P42/nmc ZrO2(100) on Pca21 HfO2(110), fit 2 by r2SCAN+rVV10 => W_sep 3.86 J/m², minimum interfacial distance 2.11 Å, dipole potential step across the interface -0.487 eV
Fe(110)/MgAl2O4(110) junction by r2SCAN+rVV10 (remark: this method failed a lab check: work of separation) => W_sep 1.61 J/m²
Fm-3m Ir(111) on C2/m TaAs2(20-1), fit 2 by r2SCAN+rVV10 => W_sep 3.35 J/m², minimum interfacial distance 2.39 Å, work function difference (film minus the substrate) 0.482 eV
two-layer PbAs2Te4 slab by r2SCAN+rVV10 (remark: this method failed a lab check: work of separation) => work of separation W_sep 0.340 J/m²
HfN(100)/AlGaN2(010) [wurtzite (10-10)] junction by r2SCAN+rVV10 (remark: this method failed a lab check: work of separation) => W_sep 2.83 J/m²
CuZn(110)/C-terminated WC(0001) stack by r2SCAN+rVV10 => W_sep 4.09 J/m², metal–substrate work of adhesion W_a (not exceeding 2σ_metal) 3.23 J/m², θ_c 0 degrees, interfacial separation 1.51 Å
tetragonal HfO2(001)/SrHfO3(101) junction by r2SCAN+rVV10 => W_sep 1.75 J/m², minimum interfacial distance 1.96 Å, dipole potential step across the interface 0.888 eV
ZrB2(10-11)/monoclinic HfO2(11-1) junction by r2SCAN+rVV10 (remark: this method failed a lab check: work of separation) => W_sep 1.64 J/m²
Pt(100)/cubic CsPbBr3(100) junction by r2SCAN+rVV10 (remark: this method failed a lab check: work of separation) => W_sep 1.17 J/m²
P-3m1 CaMg2N2(10-11) on R-3m RbHoSe2(10-11), fit 3 by r2SCAN+rVV10 => W_sep 0.369 J/m², minimum interfacial distance 3.02 Å, dipole potential step across the interface 0.741 eV
InGaN2(010) [wurtzite (10-10)]/AlN(11-20) junction by r2SCAN+rVV10 => W_sep 2.07 J/m², minimum interfacial distance 1.56 Å, dipole potential step across the interface 0.507 eV
AlGaN2(010) [wurtzite (10-10)]/MnF2(100) junction by r2SCAN+rVV10 => W_sep 1.83 J/m², minimum interfacial distance 1.88 Å, dipole potential step across the interface -1.29 eV
Pt(001)/Pb-terminated PbTiO3(100) stack by r2SCAN+rVV10 (remark: this method failed a lab check: a work of adhesion's change between two substrates) => W_sep 1.38 J/m², metal–substrate work of adhesion W_a (not exceeding 2σ_metal) 1.38 J/m², θ_c 117 degrees
I4/mmm ZrH2(101) on Fm-3m CdF2(111) by r2SCAN+rVV10 (remark: this method failed a lab check: work of separation) => W_sep 1.15 J/m²
Ac(100)/AlSb(100) junction by r2SCAN+rVV10 (remark: this method failed a lab check: work of separation) => W_sep 2.38 J/m²
Hf(0001)/BAs(111)A junction, fit 3 by r2SCAN+rVV10 (remark: this method failed a lab check: work of separation) => W_sep 3.96 J/m²
Pr(0001)/PtIn2(111) junction by r2SCAN+rVV10 => W_sep 2.24 J/m², minimum interfacial distance 2.98 Å, work function difference (film minus the substrate) -1.04 eV
NaCl(100)/GaP(110) junction, fit 2 by r2SCAN+rVV10 => W_sep 0.197 J/m², minimum interfacial distance 2.59 Å, dipole potential step across the interface -1.21 eV
Fm-3m LiCl(100) on P-3m1 HfS2(0001) by r2SCAN+rVV10 => W_sep 0.211 J/m², minimum interfacial distance 3.33 Å, dipole potential step across the interface -0.0310 eV
monoclinic Al2O3(100)/La2Si2O7(001) junction by r2SCAN+rVV10 => W_sep 1.09 J/m², minimum interfacial distance 1.84 Å, dipole potential step across the interface 0.809 eV
KZnF3(100)/Ba2ZrO4(001) junction by r2SCAN+rVV10 => W_sep 2.44 J/m², minimum interfacial distance 1.91 Å, dipole potential step across the interface 1.65 eV
In(101)/BP(111)B junction, fit 2 by r2SCAN+rVV10 (remark: this method failed a lab check: work of separation) => W_sep 1.61 J/m²
Fm-3m CdF2(110) on P42/mnm ZnF2(110) by r2SCAN+rVV10 => W_sep 0.803 J/m², minimum interfacial distance 1.92 Å, dipole potential step across the interface -1.49 eV
LaRhO3(100)/cubic LaAlO3(110) junction by r2SCAN+rVV10 => W_sep 3.58 J/m², minimum interfacial distance 1.93 Å, dipole potential step across the interface -0.598 eV